First-principles data

With DFT (LDA), we obtain for Pd5PbSb (P4/mmm) (remark: doubtful: it includes the strain energy of another functional's geometry) a formation energy per atom of -0.32 eV atom⁻¹.
Calculations on TaMoCN (No. 156) with r2SCAN+rVV10 (remark: doubtful: it includes the strain energy of another functional's geometry) yield a formation energy per atom of -0.57 eV atom⁻¹.
Calculations on CuIn2SbSe2 (No. 119) with MACE-MPA-0 (machine-learned potential) yield a formation energy per atom of -0.31 eV atom⁻¹.
With MACE-MPA-0 (machine-learned potential), we obtain for KAg3CdC6N6 (P312) (remark: doubtful: it relaxed to a cell whose proportions differ from the given one's by over 8%) a formation energy per atom of 0.15 eV atom⁻¹.